Calculated properties

compound & space group & system & theory & remark & result \\
\hline
LaAu5Ga2Sn & P4/mmm & Va_Au⁰ defect (8-fold site), 36-atom cell & mBEEF & - & near-Fermi-level density of states (DOS, window half-width ≈ 0.4 eV) 0.389 states/eV per atom \\
Ni2Cu4Al9 & P-3m1 & Cd_Cu defect (next to 8 Al and 3 Ni), 1 in 12 & DFT-r2SCAN & - & near-Fermi-level density of states (DOS, window half-width ≈ 0.4 eV) 0.222 states/eV per atom \\
Mg14ZrAl & Amm2 & - & DFT-r2SCAN & - & near-Fermi-level density of states (DOS, window half-width ≈ 0.4 eV) 0.441 states/eV per atom \\
CaCu4Al7Pb & P1 & far pair & SCAN+rVV10 & doubtful: the cells may differ in a second way, such as a distortion that only some of them made, so their differences needn't come from the stated change & near-Fermi-level density of states (DOS, window half-width ≈ 0.4 eV) 0.276 states/eV per atom \\
WNi2 & P6/mmm & W_Ni⁰ defect, 36-atom cell & DFT-PBEsol & doubtful & near-Fermi-level density of states (DOS, window half-width ≈ 0.4 eV) 0.827 states/eV per atom \\
Pt9Pd2Zn & P4/mmm & Va_Zn⁰ defect, 48-atom cell & DFT-r2SCAN & - & near-Fermi-level density of states (DOS, window half-width ≈ 0.4 eV) 1.183 states/eV per atom \\
CrPd5Te & P4/mmm & S substituting for Te, 1 in 4 & r²SCAN+rVV10 & not the ground state & near-Fermi-level density of states (DOS, window half-width ≈ 0.4 eV) 0.782 states/eV per atom; spin polarization around the Fermi energy 61.29 %; net spin magnetic moment per cell 15.64 μB; max. atomic spin moment ms 3.659 μB \\
Ta4Al2CN & P-3m1 & - & r²SCAN-L & - & near-Fermi-level density of states (DOS, window half-width ≈ 0.4 eV) 0.306 states/eV per atom \\
La6IrP2Se3 & P-1 & H_i⁰ defect, 36-atom cell & DFT-HSE06 & - & near-Fermi-level density of states (DOS, window half-width ≈ 0.4 eV) 0.402 states/eV per atom \\
ordered Hf1.5Zr0.5N & P-3m1 & - & WC & - & near-Fermi-level density of states (DOS, window half-width ≈ 0.4 eV) 0.678 states/eV per atom \\
BaSrZnAl & R3m & K_Sr defect, 1 in 7 & DFT-PBEsol & - & near-Fermi-level density of states (DOS, window half-width ≈ 0.4 eV) 0.989 states/eV per atom \\
Hf4Co7Si6 & Im-3m & Al substituting for Co (6-fold site), 1 in 14 & DFT-HSE06 & - & near-Fermi-level density of states (DOS, window half-width ≈ 0.4 eV) 0.396 states/eV per atom \\